Computed values

Calculations on Cl trapped at a vacancy of N in Ti2AlN in P63/mmc (Cl next to 6 Ti) with RPBE on rescaled r2SCAN geometries (remark: not checked against measurements) yield a binding energy E_b between the vacancy and the Cl interstitial (zero-point vibrations omitted, positive if binding is favourable) of 2.14 eV and a Cl–vacancy binding energy (relative to interstitial Cl, positive for attraction, with r2SCAN ZPE correction) of 2.12 eV.
With RPBE on rescaled r2SCAN geometries, we obtain for Cl trapped at a vacancy in Ag in Fm-3m (Cl next to 12 Ag) (remark: not checked against measurements) a binding energy E_b between the vacancy and the Cl interstitial (zero-point vibrations omitted, positive if binding is favourable) of 2.35 eV and a Cl–vacancy binding energy (relative to interstitial Cl, positive for attraction, with r2SCAN ZPE correction) of 2.37 eV.
Calculations on chlorine trapped by the aluminum vacancy in titanium monoaluminide in P4/mmm (Cl with 4 Ti and 4 Al neighbors) with PBEsol on rescaled r2SCAN geometries (remark: not checked against measurements; run without spin, though r2SCAN would give the crystal moments) yield a binding energy E_b between the vacancy and the Cl interstitial (zero-point vibrations omitted, positive if binding is favourable) of 3.26 eV and a Cl–vacancy binding energy (relative to interstitial Cl, positive for attraction, with r2SCAN ZPE correction) of 3.29 eV.
Calculations on chlorine trapped by the carbon vacancy in ditantalum carbide in P-3m1 (nearest neighbors of Cl: 6 Ta) with PBEsol on rescaled r2SCAN geometries (remark: not checked against measurements; the lowest interstitial has a host atom off its site, which may take a high barrier to reach; in the undisturbed crystal it would dissolve less, bind to vacancies more strongly and perhaps move faster) yield a binding energy E_b between the vacancy and the Cl interstitial (zero-point vibrations omitted, positive if binding is favourable) of 3.20 eV and a Cl–vacancy binding energy (relative to interstitial Cl, positive for attraction, with r2SCAN ZPE correction) of 3.20 eV.
Calculations on Cl trapped at a vacancy of Ru in RuO2 in P42/mnm (Cl next to 1 O) with r2SCAN+rVV10 on rescaled r2SCAN geometries (remark: not checked against measurements; run without spin, though r2SCAN would give the crystal moments) yield a binding energy E_b between the vacancy and the Cl interstitial (zero-point vibrations omitted, positive if binding is favourable) of 3.38 eV and a Cl–vacancy binding energy (relative to interstitial Cl, positive for attraction, with r2SCAN ZPE correction) of 3.39 eV.
With RPBE on rescaled r2SCAN geometries, we obtain for Cl trapped at a vacancy of N in VN in P-6m2 (Cl next to 6 V and 8 N) (remark: not checked against measurements; the lowest interstitial has a host atom off its site, which may take a high barrier to reach; in the undisturbed crystal it would dissolve less, bind to vacancies much more strongly and perhaps move faster; the small cell strains the interstitial, raising its energy) a binding energy E_b between the vacancy and the Cl interstitial (zero-point vibrations omitted, positive if binding is favourable) of 7.37 eV and a Cl–vacancy binding energy (relative to interstitial Cl, positive for attraction, with r2SCAN ZPE correction) of 7.37 eV.